the reaction TiCl4* + H* → TiCl3* + HCl* on Al-terminated Al3Ti(110) precovered with 17.1 H per nm², 1.4 nm² cell by rev-vdW-DF2 (remark: the barrier may be far too high, as the path may not begin at the reactant's lowest pose; the surface itself rearranges; the layer rearranges into a higher form than its reference, and a lower one may exist; the search may have missed a lower arrangement of the layer) => stretched Ti-Cl bond length in the TS geometry (bond breaking) 3.48 Å, length of the forming Cl-H bond in the transition state 1.34 Å, magnitude of the imaginary vibrational wavenumber at the saddle point, slab kept rigid 26 1/cm, net Bader charge of the adsorbate at the transition state -1.14 e, change in forward activation energy on including zero-point energy -0.02 eV